First-principles data

## Cu-Ag compound Cu3Ag (space group R-3m, rhombohedral)
r2SCAN results
volume-normalised absorption cross-section of a small spherical particle in water over 400–700 nm: 31 μm²/μm³
volume-normalised absorption cross-section of a small spherical particle in water over 700–1350 nm: 1.0 μm²/μm³

## Y-Pd-Al compound Y2PdAl6 (space group P-3m1, trigonal)
r2SCAN results
volume-normalised absorption cross-section of a small spherical particle in water over 400–700 nm: 14 μm²/μm³
volume-normalised absorption cross-section of a small spherical particle in water over 700–1350 nm: 4.5 μm²/μm³

## Ta-V-W-Mo compound TaV2W3Mo6 (space group Cmmm, orthorhombic)
r2SCAN results
volume-normalised absorption cross-section of a small spherical particle in water over 400–700 nm: 10 μm²/μm³
volume-normalised absorption cross-section of a small spherical particle in water over 700–1350 nm: 3.8 μm²/μm³

## Nb2RuAl3 (space group P63/mmc)
r2SCAN results
volume-normalised absorption cross-section of a small spherical particle in water over 400–700 nm: 13 μm²/μm³
volume-normalised absorption cross-section of a small spherical particle in water over 700–1350 nm: 4.7 μm²/μm³

## V-W-Mo compound V5W5Mo2 (space group C2/m, monoclinic)
r2SCAN results
volume-normalised absorption cross-section of a small spherical particle in water over 400–700 nm: 11 μm²/μm³
volume-normalised absorption cross-section of a small spherical particle in water over 700–1350 nm: 4.2 μm²/μm³

## Pd3Au3Ga2 (space group P-62m)
r2SCAN results
volume-normalised absorption cross-section of a small spherical particle in water over 400–700 nm: 22 μm²/μm³
volume-normalised absorption cross-section of a small spherical particle in water over 700–1350 nm: 5.4 μm²/μm³

## Ca-Mg-Pt compound CaMg3Pt (space group P2_1/m, monoclinic)
r2SCAN results
volume-normalised absorption cross-section of a small spherical particle in water over 400–700 nm: 27 μm²/μm³
volume-normalised absorption cross-section of a small spherical particle in water over 700–1350 nm: 3.1 μm²/μm³

## nickel aluminum silicide Ni8Al2Si (space group C2/m, monoclinic)
r2SCAN results
volume-normalised absorption cross-section of a small spherical particle in water over 400–700 nm: 22 μm²/μm³
volume-normalised absorption cross-section of a small spherical particle in water over 700–1350 nm: 4.6 μm²/μm³